Sn2Pd7SrP2 (space group C2/m) by DFT (r2SCAN) -> Pd 4d PDOS per atom integrated over occupied states 9.3, occupied Pd 4d band center relative to the Fermi level -3.35 eV, Sn 5s PDOS per atom integrated over occupied states 1.5, occupied Sn 5s band center relative to the Fermi level -7.59 eV, Sn 5p PDOS per atom integrated over occupied states 2.5, occupied Sn 5p band center relative to the Fermi level -3.56 eV
Ga4FeMg (space group Pmma) by DFT (r2SCAN) -> worst-axis ρ_0λ 52.5 ×10⁻¹⁶ Ω m²